DFT results

Ti6MoWFe4 (space group I4/mmm) / DFT (LDA) / DOS near EF (about ±0.4 eV) 0.754 states/eV per atom
Ca4Cu8PbGeAs6 (space group I-42m) / OFR2 / DOS near EF (about ±0.4 eV) 0.278 states/eV per atom
ZrNbMo2Cr4C4 (space group I4mm), at 2.5 GPa / MS1 / DOS near EF (about ±0.4 eV) 0.587 states/eV per atom
In2GaAs3 (space group C2/m), +1% biaxial strain in the (001) plane / DFT-HSE06 / DOS near EF (about ±0.4 eV) 0.257 states/eV per atom
TlCuTiTe3 (space group P21/m) / DFT-PBEsol / DOS near EF (about ±0.4 eV) 0.416 states/eV per atom
TaRuCoGa (space group P-43m) / HSE03 / DOS near EF (about ±0.4 eV) 0.220 states/eV per atom / spin polarization ratio near the Fermi energy 90.22 % / largest atomic spin magnetic moment 1.488 μB
Sc4BiSe3 (space group P2/c) / DFT (LDA) / DOS near EF (about ±0.4 eV) 0.582 states/eV per atom
Y6CP2S3 (space group C2/m), sheared by +3% between the [100] and [010] axes / DFT-PBEsol / DOS near EF (about ±0.4 eV) 0.248 states/eV per atom / strain-induced change in total energy 3.051 meV atom⁻¹ / shearing stress 1.601 GPa
IrPdNi4Ge4Si2 (space group I4mm), ε_biax = +0.8% in the (100) plane / r2SCAN+rVV10+SOC / DOS near EF (about ±0.4 eV) 0.458 states/eV per atom
FePt6Au (space group I4/mmm) / DFT-PBEsol / DOS near EF (about ±0.4 eV) 1.114 states/eV per atom / largest atomic spin magnetic moment 3.217 μB
FeAu7 (space group I4/mmm) / BEEF-vdW / DOS near EF (about ±0.4 eV) 0.639 states/eV per atom / largest atomic spin magnetic moment 3.000 μB
Zr4GaB (space group P4/mcc), at 10 GPa / DFT-PBEsol / DOS near EF (about ±0.4 eV) 0.970 states/eV per atom
In3Al3PSb5 (space group Pmm2) / DFT (LDA) / DOS near EF (about ±0.4 eV) 0.402 states/eV per atom
MnNi14Sn (space group P4/mmm) / DFT-HSE06 / DOS near EF (about ±0.4 eV) 0.385 states/eV per atom / spin polarization ratio near the Fermi energy -41.42 % / largest atomic spin magnetic moment 4.019 μB
La4GeAsSe2 (space group Cmmm) / DFT-PBEsol / DOS near EF (about ±0.4 eV) 0.369 states/eV per atom / E − E(P2/m ordering) -0.180 meV atom⁻¹
Ta3HfO8 (space group P2/c) / r2SCAN-L (remark: doubtful: the cells may differ in a second way, such as a distortion that only some of them made, so their differences needn't come from the stated change) / DOS near EF (about ±0.4 eV) 0.558 states/eV per atom